| Crystal | Symmetry | System | Method | Mean electron effective mass [m_e] | lab value |
|---|---|---|---|---|---|
| TiO2(B) | C2/m | +6.75% shear strain between [001] and [010] | GGA-PBEsol | 2.05 | unstrained TiO2 (anatase, I41/amd): electron mass 1 m_e (smallest effective mass, slightly oxygen-deficient) |